First-principles data

Q: What does transition-state theory on r2SCAN+rVV10 give for hydridodimethylaluminium adsorbed on methylated amorphous SiO2 (a model of SiOCH), with 2.8 Si-CH3 and 1.4 OH per nm² (1.45 nm² cell, gas at 10 Pa) (remark: not checked against measurements; one patch of a glass that a learned potential made; the slab may have a lower form)?
A: The log10 θ_mol,eq (fractional, non-reactive) at 250 °C is -3.4.